Computed values

When NiAs-type BaO [P63/mmc] (-2% biaxial strain in the (10-10) plane) is calculated with PET-OMAD-S+D3(BJ) (machine-learned potential), the energy relative to the unstrained cell is 6.395 meV/atom and the mean in-plane stress, positive in tension is -2.624 GPa.
We ran DFT (LDA) on tetragonal trilithium niobate (Li$_3$NbO$_4$) [I4/mmm] (biaxially strained by +0.75% in the (110) plane) and found that its energy relative to the unstrained cell is 0.482 meV/atom and its mean in-plane stress, positive in tension is 1.927 GPa.
We ran DFT-PBEsol on ZnHgSeTe [P3m1] (+3% biaxial strain in the (001) plane, other dimensions held) and found that its energy relative to the unstrained cell is 16.16 meV/atom and its mean in-plane stress, positive in tension is 2.858 GPa.
We ran PET-MAD-S 1.6 (machine-learned potential) on hexagonal BaMgOPo [P6$_3$mc] (biaxially strained by +3% in the (0001) plane) and found that its energy relative to the unstrained cell is 13.36 meV/atom and its mean in-plane stress, positive in tension is 2.444 GPa.
We ran PET-OMat-S (machine-learned potential) on RbSc2Cl7 [Cmmm] (-1.5% biaxial strain in the (001) plane) and found that its energy relative to the unstrained cell is 3.471 meV/atom and its mean in-plane stress, positive in tension is -1.427 GPa.
When Ga2Al4PNAs4 [Cm] (+4.5% shear strain between [001] and [010]) is calculated with DFT (LDA), the energy relative to the unstrained cell is 6.618 meV/atom and the shear stress is 2.421 GPa.
We ran PET-OMAD-S (machine-learned potential) on Cs3RbLi2P2 [Pm] (-3% [100] uniaxial strain) and found that its energy relative to the unstrained cell is 1.027 meV/atom and its uniaxial stress, positive in tension is -0.272 GPa.
We ran r2SCAN+rVV10 on rhombohedral GeBi$_2$Te$_4$ [R$\bar{3}$m] ([1$\bar{1}$00] axis strained uniaxially by +1.5%) and found that its energy relative to the unstrained cell is 1.327 meV/atom and its uniaxial stress, positive in tension is 0.882 GPa.
When orthorhombic Pt$_3$Au$_6$ZnHg$_2$ [Cmm2] (biaxially strained by -1% in the (100) plane) is calculated with HSEsol (remark: doubtful), the energy relative to the unstrained cell is 1.566 meV/atom.
When monoclinic indium pyrosilicate (In$_2$Si$_2$O$_7$) [C2/m] ([001] axis strained uniaxially by -2%) is calculated with DFT-PBEsol, the energy relative to the unstrained cell is 2.142 meV/atom and the uniaxial stress, positive in tension is -2.795 GPa.
When rhombohedral Ba$_2$Rh$_2$Zn [R$\bar{3}$m] (biaxially strained by -1.6% in the (0001) plane) is calculated with DFT-PBEsol (remark: doubtful: two programs disagree under PBEsol), the energy relative to the unstrained cell is -1.023 meV/atom.
We ran DFT-HSE06 on Ti4RuPd [P4/mmm] (-3% biaxial strain in the (001) plane, other dimensions held) and found that its energy relative to the unstrained cell is 37.81 meV/atom and its mean in-plane stress, positive in tension is -13.95 GPa.